SrZn2P2 (I4/mmm); DFT-PBEsol; average volume per atom: 19.4 Å^3/atom
MgAl2SnO6 (P-3m1); r2SCAN+rVV10 (remark: doubtful: it includes the strain energy of another functional's geometry); ΔH$_{f}$: -2.73 eV atom⁻¹
Zr$_{3}$MoRh$_{2}$ (P4/mmm); DFT-PBEsol; softest optical mode frequency at q = 0 (negative if unstable): 72.46 cm-1; phonon-limited basal-plane resistivity at room temperature: 23.11 micro-ohm cm; e-ph resistivity at room temperature (I ∥ c): 29.06 micro-ohm cm; λ$_{e}$-ph: 0.469; electron MFP at room temperature: 6.215 nm
BaLa2Se3 (P-3m1), +1.2% shear strain between [11-20] and [0001]; PET-MAD-S 1.6 (machine-learned potential); E(ε) − E(0): 0.670 meV per atom; shear stress: 0.558 GPa
RbRhF6 (R-3m); PET-OMat-S (machine-learned potential) (remark: without LO-TO splitting); maximum zone-center phonon frequency (no LO-TO splitting): 611 cm-1
NaCuC$_{2}$ (P4/mmm), under biaxial strain of -1% in the (110) plane; r2SCAN+D4; average volume per atom: 16.5 Å^3/atom
SnSi$_{3}$Ge$_{6}$ (Cm), at 2 GPa; DFT-r2SCAN; average volume per atom: 22.4 Å^3/atom
In$_{6}$PBi$_{4}$Sb (P3m1); WC; average volume per atom: 34.8 Å^3/atom
Pt$_{10}$InSn (C2/m); optB88-vdW; N(E) within ~0.4 eV of E$_{F}$: 0.851 states/eV per atom
K$_{2}$Au$_{2}$Se$_{3}$S (Amm2), keeping the Rb$_{2}$Au$_{2}$Se$_{3}$S lattice; PET-OMat-S (machine-learned potential) (remark: without LO-TO splitting); maximum zone-center phonon frequency (no LO-TO splitting): 294 cm-1
InGa$_{3}$Te$_{2}$Se$_{2}$ (R3m); r2SCAN+D3(BJ); electron band mass: 0.12 mₑ
LiNbOsSn (F$\bar{4}$3m); DFT-PBEsol; ΔH$_{f}$: -0.32 eV atom⁻¹
ScSeCl (Pmmn); r2SCAN+rVV10; average volume per atom: 24.7 Å^3/atom
WPdPt (Cmcm), under biaxial strain of +1.2% in the (100) plane; revTPSS; N(E) within ~0.2 eV of E$_{F}$: 0.633 states/eV per atom
Ba$_{3}$Ca (Pm$\bar{3}$m); DFT-PBEsol; average volume per atom: 54.2 Å^3/atom
K4CdBi2 (R-3m); DFT-PBEsol; G$_{Hill}$: 5.44 GPa; aggregate Young's modulus Y (VRH): 14.16 GPa; elastic stiffness c11: 22.03 GPa; elastic stiffness c12: 6.72 GPa; elastic stiffness c13: 5.53 GPa